Q: What does GGA-PBE give for a (110) thin film of NiFe (slab thickness ca. 9 Å, Miller indices {100} in the underlying cubic lattice, Cu substitution at the outermost Fe positions)?
A: The total magnetic moment per atom is 1.15 μ_B/atom.

Q: What does LDA (VWN) give for Fe3Ni5 [P2/m, no. 10]?
A: The total magnetic moment per atom is 1.28 μ_B/atom.